Crystal  Symmetry  Theory  Net moment [μB per atom]
Ga2CoIr  No. 123  hybrid DFT (HSE06)  0.25